First-principles data

compound & symmetry & system & theory & remark & result \\
\hline
tetragonal perovskite cesium strontium chloride & - & (100) face, 15.5 Å film & r2SCAN+D3(BJ) & doubtful: it includes the strain energy of another functional's geometry & surface energy σ 0.33 J/m^2 \\
CaMgLaAg & P4mm, no. 99 & (110) face, 5.3 Å film & HSE06 hybrid DFT & doubtful: it includes the strain energy of another functional's geometry & surface energy σ 0.69 J/m^2 \\
CsO$_{4}$Br & I4$_{1}$/amd, no. 141 & - & DSH & - & computed maximum gap around the Fermi energy 9.408 eV; computed HOMO-LUMO energy gap ΔE$_{HL}$ 9.408 eV \\
Y3PtGa3Sn2 & P31m & neutral C interstitial, 27-atom cell, from the pure elements & MS-PBEl & doubtful: it includes the strain energy of another functional's geometry & E$_{form}$ 1.67 eV \\
Co$_{3}$PdNi & Cmcm, no. 63 & - & DFT (PBEsol) & - & volume per atom 11.4 Å³/atom \\
Mg2BiPO6 & Cmcm & S substituting for O (4-fold site), 1 in 24 & HSE06 hybrid DFT & - & computed maximum gap around the Fermi energy 4.196 eV; computed HOMO-LUMO energy gap ΔE$_{HL}$ 4.196 eV \\
La$_{2}$Ir$_{3}$CuP$_{4}$ & P$\bar{4}$m2, no. 115 & neutral La vacancy (VLa), 30-atom cell, from the pure elements & rev-vdW-DF2 & doubtful: it includes the strain energy of another functional's geometry & E$_{form}$ 4.96 eV \\
CaRu2Zn2B & P4/mmm & - & r2SCAN meta-GGA & - & lattice parameter a 4.187 Å; cell length c 5.397 Å \\
YC$_{3}$O$_{6}$H$_{3}$ & R3m, no. 160 & Br substituting for O (BrO) (2-fold site), 1 in 12 & TASK & - & total magnetization of the cell 1 μB; max. atomic spin moment m$_{s}$ 0.425 μB \\
Nb2Co & - & (101) film, about 10 Å thick, with Mn for the outermost Co & DFT (PBEsol) & - & E$_{vac}$ − E$_{F}$ 4.23 eV \\
CaPdNiAl$_{5}$ & Imm2, no. 44 & (100) face, 9.8 Å film & DFT (PBEsol) & - & surface energy σ 1.44 J/m^2 \\
V2AuS4 & Imm2 & (110) surface, 9.2 Å film & HSE06 hybrid DFT & doubtful: it includes the strain energy of another functional's geometry & surface energy σ 0.83 J/m^2 \\
YNbN$_{2}$ & Pnma, no. 62 & (100) face, 8.4 Å film & r2SCAN meta-GGA & - & EA 3.77 eV \\
TaSnS$_{4}$ & P2$_{1}$/m, no. 11 & vanadium substituting for Ta, 1 in 4 & r2SCAN meta-GGA & - & density of states within about 0.4 eV of the Fermi energy 0.204 states/eV per atom; spin polarization near the Fermi level -0.39 %; total magnetization of the cell 1.946 μB; max. atomic spin moment m$_{s}$ 1.953 μB \\
NaLiSiH6 & P312 & - & DD-RSH-CAM & - & computed maximum gap around the Fermi energy 4.877 eV; computed HOMO-LUMO energy gap ΔE$_{HL}$ 4.877 eV \\
NiTa2Se6 & C2/m & sheet, 2 layers & r2SCAN+rVV10 & - & density of states within about 0.2 eV of the Fermi energy 0.168 states/eV per atom \\
ScIn$_{5}$CN$_{5}$ & P1, no. 1 & far pair & DFT-LDA & doubtful: the moment doesn't fit the electron count, so bands are partly filled on this k-mesh & total magnetization of the cell 1.45 μB; max. atomic spin moment m$_{s}$ 0.367 μB \\
Zr$_{3}$PtCu$_{2}$Al$_{3}$ & P$\bar{6}$2m, no. 189 & (10$\bar{1}$0) face, 5.7 Å film & DFT (PBEsol) & - & density of states within about 0.2 eV of the Fermi energy 1.142 states/eV per atom \\
LaMnAl$_{3}$ & Pm$\bar{3}$m, no. 221 & neutral N in an interstitial position (N$_\text{i}$), 40-atom cell & DFT (PBEsol) & - & density of states within about 0.4 eV of the Fermi energy 0.353 states/eV per atom \\
Sr$_{3}$Cu$_{2}$AgZn$_{3}$ & P$\bar{6}$2c, no. 190 & - & DFT (PBEsol) & - & density of states within about 0.4 eV of the Fermi energy 0.597 states/eV per atom; Γ-point frequency of the computational cell's topmost phonon branch 165.9 cm-1 \\
Sr$_{2}$N$_{2}$Cl & C2/c, no. 15 & neutral antisite Cl on the N sublattice (ClN), 30-atom cell & DFT (PBEsol) & - & density of states within about 0.4 eV of the Fermi energy 0.304 states/eV per atom \\
Ba$_{3}$InS$_{4}$Cl & I4/mcm, no. 140 & neutral O in an interstitial position (O$_\text{i}$), 36-atom cell & sX-LDA & - & computed maximum gap around the Fermi energy 3.468 eV; computed HOMO-LUMO energy gap ΔE$_{HL}$ 3.468 eV \\
MgHf2In3 & P4/mmm & (110) surface, 8.8 Å film & r2SCAN meta-GGA & - & density of states within about 0.2 eV of the Fermi energy 0.652 states/eV per atom \\
MgCd$_{2}$Se$_{2}$Te & Cmc2$_{1}$, no. 36 & - & DFT (PBEsol) & - & enthalpy of formation -0.70 eV atom⁻¹ \\